Computed values

Ca<sub>4</sub>SnAs (calcium tin arsenide) in I4mm, no. 107 by r2SCAN+rVV10 => density of states within about 0.2 eV of the Fermi level 0.900 states/eV per atom
MgCu<sub>3</sub>O<sub>4</sub> (magnesium copper oxide) in Amm2, no. 38 by rev-vdW-DF2 => density of states within about 0.2 eV of the Fermi level 0.950 states/eV per atom, spin polarisation near the Fermi level -14.26 %, largest spin moment on one atom 0.242 μB
CsCl-type ZrRu by DFT (PBE) => density of states within about 0.2 eV of the Fermi level 0.303 states/eV per atom
B2 WMo in Pm-3m, no. 221 by DFT (PBEsol) => density of states within about 0.2 eV of the Fermi level 0.521 states/eV per atom, mean Fermi velocity 6.400 10⁵ m/s
WReSe4, sheet by WC => density of states within about 0.2 eV of the Fermi level 0.377 states/eV per atom
CrBC in P-6m2, no. 187 by DFT (PBEsol) => density of states within about 0.2 eV of the Fermi level 0.724 states/eV per atom, mean Fermi velocity 3.461 10⁵ m/s
fcc Ru by DFT (PBE) => density of states within about 0.2 eV of the Fermi level 1.116 states/eV per atom, mean Fermi velocity 6.628 10⁵ m/s, shear modulus (Hill average) 185.6 GPa, Young's modulus (Hill average) 463.1 GPa, elastic constant C11 469.8 GPa, elastic constant C12 224.1 GPa [measured: Ru (P63/mmc): shear modulus = 172 GPa, Young's modulus = 414 GPa (static)]
NiPtGeSi in Pmn2<sub>1</sub>, no. 31 by DFT (PBEsol) => density of states within about 0.2 eV of the Fermi level 0.305 states/eV per atom
V<sub>2</sub>C (vanadium carbide) in P-3m1, no. 164 by DFT (PBEsol) => density of states within about 0.2 eV of the Fermi level 0.539 states/eV per atom, mean Fermi velocity 2.160 10⁵ m/s, shear modulus (Hill average) 93.66 GPa, Young's modulus (Hill average) 248.2 GPa, elastic constant C11 467.1 GPa, elastic constant C12 139.4 GPa
Pb<sub>4</sub>C<sub>3</sub>Ge in P-4m2, no. 115 by DFT (PBE) => density of states within about 0.2 eV of the Fermi level 0.182 states/eV per atom
Mo<sub>2</sub>NbCN<sub>2</sub> in P3m1, no. 156 by optB88-vdW => density of states within about 0.2 eV of the Fermi level 0.337 states/eV per atom
Lu-Pd-Pb compound Lu<sub>2</sub>Pd<sub>2</sub>Pb in P4/mbm, no. 127 by WC => density of states within about 0.2 eV of the Fermi level 0.536 states/eV per atom
Au-Ag-Sn compound Au<sub>3</sub>Ag<sub>3</sub>Sn<sub>2</sub> in P-6m2, no. 187 by DFT (PBEsol) (remark: doubtful) => density of states within about 0.2 eV of the Fermi level 0.256 states/eV per atom
Ba<sub>2</sub>HfZrP<sub>4</sub> (barium hafnium zirconium phosphide) in P4mm, no. 99, -1% isotropic strain within the (001) plane by DFT (PBEsol) => density of states within about 0.2 eV of the Fermi level 0.058 states/eV per atom, energy relative to the unstrained cell 2.683 meV/atom, mean in-plane stress, positive in tension -1.536 GPa
PbAg<sub>4</sub>Sb<sub>2</sub> (lead silver antimonide) in R-3m, no. 166 by DFT (r2SCAN) => density of states within about 0.2 eV of the Fermi level 0.185 states/eV per atom
Au-Ag-Sn compound Au<sub>2</sub>AgSn in P-6m2, no. 187, +2% isotropic strain within the (0001) plane by DFT (LDA) => density of states within about 0.2 eV of the Fermi level 0.434 states/eV per atom, energy relative to the unstrained cell 1.400 meV/atom, mean in-plane stress, positive in tension 1.117 GPa
ZrV<sub>2</sub>SSe<sub>5</sub> in P3m1, no. 156, using the ZrSn<sub>2</sub>SSe<sub>5</sub> cell parameters by DFT (LDA) => density of states within about 0.2 eV of the Fermi level 0.720 states/eV per atom, spin polarisation near the Fermi level 82.94 %, largest spin moment on one atom 1.304 μB
SnCSi<sub>6</sub> in R3m, no. 160 by LDA (VWN) => density of states within about 0.2 eV of the Fermi level 0.096 states/eV per atom
MoCoSi in P-62m by DFT (LDA) => density of states within about 0.2 eV of the Fermi level 1.154 states/eV per atom
K in R-3m, no. 166 by DFT (PBEsol) (remark: doubtful: the k-mesh, or the interpolation on it, may be too coarse) => density of states within about 0.2 eV of the Fermi level 0.799 states/eV per atom, mean Fermi velocity 7.243 10⁵ m/s
Cu-In compound CuIn in R-3m, no. 166 by DFT (LDA) => density of states within about 0.2 eV of the Fermi level 0.404 states/eV per atom
Li-Ni-Ga compound Li<sub>2</sub>Ni<sub>3</sub>Ga in R-3m, no. 166 by DFT (PBEsol) => density of states within about 0.2 eV of the Fermi level 0.597 states/eV per atom, shear modulus (Hill average) 54.16 GPa, Young's modulus (Hill average) 139.0 GPa, elastic constant C11 185.4 GPa, elastic constant C12 67.80 GPa, elastic constant C13 64.65 GPa
InWO<sub>3</sub> (indium tungsten oxide) in Pm-3m, no. 221 by LAK (remark: doubtful) => density of states within about 0.2 eV of the Fermi level 0.235 states/eV per atom
SnHgSeTe in Pmm2, no. 25 by DFT (LDA) => density of states within about 0.2 eV of the Fermi level 0.228 states/eV per atom, mean Fermi velocity 6.776 10⁵ m/s